DFT results

With r2SCAN ΔSCF on r2SCAN+rVV10 geometries, we obtain for a surface Ti atom (bonded to 6 O; 1.5 Å below the adsorbate-free surface's top heavy atom) beside reacted SiH2I2 (split into H2ISi (on O) and I (on Ti)) on OH-terminated anatase TiO2(001) (4.7 terminal OH nm⁻²) (coverage 0.78 per nm²) (remark: its lab check passed, but had no case like this; the real surface's full reconstruction is left out; other products may be lower; less sure for a transition metal in a compound) an initial-state contribution to the Ti 2p3/2 core-level shift relative to the substrate peak of -0.73 eV.